Computed values

trigonal ReRu in P-3m1, No. 164, (10-10) surface plane, 4.8 Å thick layer by DFT (LDA) (remark: doubtful: it includes the strain energy of another functional's geometry) => surface energy per unit area 3.4 J/m2
fcc ruthenium metal, (111) surface plane, 13.2 Å thick layer by DFT (r2SCAN) (remark: doubtful: it includes the strain energy of another functional's geometry) => surface energy per unit area 2.5 J/m2
wurtzite magnesia, (11-20) surface plane, 6.6 Å thick layer by PET-OMat-S (machine-learned potential) => surface energy per unit area 1.3 J/m2; vs experiment: MgO (Fm-3m): mean surface energy = 1 J/m² (298 K, in vacuum or inert gas)
tetragonal CaMnSi in P4/nmm, No. 129, (100) surface plane, 9.8 Å thick layer by RPBE (remark: doubtful: it includes the strain energy of another functional's geometry) => surface energy per unit area 1.2 J/m2
monoclinic molybdenum tetraphosphide (MoP4) in C2/c, No. 15, (001) surface plane, 10.8 Å thick layer by SevenNet-l3i5 (machine-learned potential) => surface energy per unit area 0.8 J/m2
orthorhombic InGa2P3 in Imm2, No. 44, (010) surface plane, 5.9 Å thick layer by PET-MAD-S 1.6 (machine-learned potential) => surface energy per unit area 0.9 J/m2
PbSn4Se5 in I4/mmm, (100) surface, 8.5 Å film by DFT (PBEsol) => surface energy per unit area 0.3 J/m2
Mg3ZnO4 in P4/mmm, (110) surface, 6.3 Å film by DFT (PBEsol) => surface energy per unit area 0.9 J/m2
trigonal Cu2HfP2 in P-3m1, No. 164, (0001) surface plane, 12.1 Å thick layer by DFT (PBEsol) => surface energy per unit area 0.8 J/m2
CuPt-ordered In0.5Al0.5P in R3m, No. 160, (11-20) surface plane, 6.1 Å thick layer by DFT (PBEsol) (remark: doubtful: it includes the strain energy of another functional's geometry) => surface energy per unit area 0.8 J/m2
rhombohedral Al2CS in R3m, No. 160, (11-20) surface plane, 5.1 Å thick layer by DFT (PBEsol) => surface energy per unit area 1.4 J/m2
rhombohedral BeGeAs2 in R3m, No. 160, (11-20) surface plane, 3.9 Å thick layer by DFT (PBE) => surface energy per unit area 0.5 J/m2
rhombohedral Nb4C3 in R3m, No. 160, (11-20) surface plane, 4.7 Å thick layer by DFT (PBE) (remark: doubtful: it includes the strain energy of another functional's geometry) => surface energy per unit area 3.0 J/m2
CaCd2P2 in P-3m1, (11-20) surface, 4.3 Å film by DFT (r2SCAN) => surface energy per unit area 0.8 J/m2
zinc metagermanate ilmenite, (11-20) surface plane, 7.5 Å thick layer by vdW-DF (remark: doubtful: it includes the strain energy of another functional's geometry) => surface energy per unit area 1.1 J/m2
B11 TiCu, (100) surface plane, 6.3 Å thick layer by DFT (PBE) => surface energy per unit area 2.0 J/m2